formula; space group; method; remark; hole mass (harmonic mean over directions) [m_e]
Rb2TlInO4; P2/m; r²SCAN+D3(BJ)-ATM; doubtful; 1.239
Be3MgSe4; P63mc, no. 186; mBEEF; -; 0.561